DFT results

DD-PBE0 on HSE06 geometries predicts that the point defect Ca<sub>i</sub> in silicon-I (charge +1, spin 1/2, about C3v symmetry, nucleus: Si with 4 Si at 2.35 to 2.36 Å, 5.98 Å from the atom with the most spin, mean of 3 alike) (remark: probably depends on the cell's size) has a Voronoi spin population of the atom of 0.006 electrons.

DD-PBE0 on HSE06 geometries gives N<sub>C</sub>–O<sub>i</sub> in 4H-silicon carbide (4H polytype, charge 0, spin 1/2, on the quasi-cubic site of C, about Cs symmetry, nucleus: Si with 1 O at 1.62 Å, 2 C at 1.85 Å and 1 N at 1.95 Å, with the most spin) (remark: this charge is never the stable one) a Voronoi spin population of the atom of 0.270 electrons.

DD-PBE0 on HSE06 geometries predicts that N on O's site next to Sn on Si's site in α-quartz SiO2 (space group P3221) (charge 0, spin 1/2, about C1 symmetry, nucleus: Si with 3 O at 1.60 to 1.62 Å and 1 N at 1.71 Å, 1.71 Å from the atom with the most spin) has a Voronoi spin population of the atom of 0.008 electrons.

PBEsol on HSE06 geometries predicts that N on O's site next to N on O's site in monoclinic HfO2 (space group P21/c) (charge -1, spin 1/2, on the O site with 4 Hf at a mean 2.20 Å and the O site with 4 Hf at a mean 2.20 Å, about Ci symmetry, nucleus: Hf with 6 O at 2.04 to 2.26 Å and 1 N at 2.17 Å, 2.17 Å from the atom with the most spin, mean of 2 alike) (remark: this charge is never the stable one) has a Voronoi spin population of the atom of 0.011 electrons.